Computed values

Compound; System; Theory; Remark; Result
amorphous In-Ga-Zn oxide (In:Ga:Zn = 5:1:6); defect-free, quenched sample 6; r2SCAN ΔSCF; "such values missed their lab check; a learned potential made the glass"; "avg. O 1s − In 3d BE separation shift (sample minus In2O3 crystal) 0.01 eV; change in the average O 1s − Ga 2p binding energy difference relative to crystalline β-Ga2O3 -0.40 eV; avg. O 1s − Zn 2p BE separation shift (sample minus ZnO crystal) -0.39 eV"
amorphous In2O3; defect-free; LAK ΔSCF on r2SCAN geometries; "such values missed their lab check; a learned potential made the glass"; "change in mean BE difference (O 1s minus In 3d) relative to crystalline In2O3, 7-sample quench average -0.12 eV; change in the mean O 1s − In 3d binding-energy difference relative to crystalline In2O3, lowest of 7 quenched samples -0.15 eV; change in the average core-level binding-energy difference O 1s minus In 3d from crystalline In2O3, maximum among 7 quenched samples -0.10 eV; 1σ dispersion over 7 quenched configurations of the change in the site-averaged BE difference, O 1s minus In 3d 0.02 eV"
a-In–Ga–Zn–O with cation ratio In:Ga:Zn = 3:2:1; no defects, quench #3; HSE06 ΔSCF on r2SCAN geometries; "such values missed their lab check; a learned potential made the glass"; "avg. O 1s − In 3d BE separation shift (sample minus In2O3 crystal) 0.10 eV; change in the average O 1s − Ga 2p binding energy difference relative to crystalline β-Ga2O3 -0.38 eV; avg. O 1s − Zn 2p BE separation shift (sample minus ZnO crystal) -0.28 eV"
a-In–Ga–Zn–O with cation ratio In:Ga:Zn = 10:1:1; pristine; HSE06 ΔSCF on r2SCAN geometries; "such values missed their lab check; a learned potential made the glass"; "change in the average core-level binding-energy difference O 1s minus In 3d from crystalline In2O3, maximum among 7 quenched samples -0.03 eV; 1σ dispersion over 7 quenched configurations of the change in the site-averaged BE difference, O 1s minus In 3d 0.06 eV; change in mean BE difference (O 1s minus Zn 2p) relative to crystalline ZnO, 7-sample quench average -0.48 eV; change in the mean O 1s − Zn 2p binding-energy difference relative to crystalline ZnO, lowest of 7 quenched samples -0.65 eV; change in the average core-level binding-energy difference O 1s minus Zn 2p from crystalline ZnO, maximum among 7 quenched samples -0.29 eV; 1σ dispersion over 7 quenched configurations of the change in the site-averaged BE difference, O 1s minus Zn 2p 0.12 eV"